At the hybrid DFT (HSE06) level, a neutral O vacancy (4-fold site) in LiRuBi2O6 [P21/c] (40-atom cell, from the pure elements) (remark: not the ground state; doubtful: it includes the strain energy of another functional's geometry) shows a defect formation enthalpy ΔHf of 2.4 eV.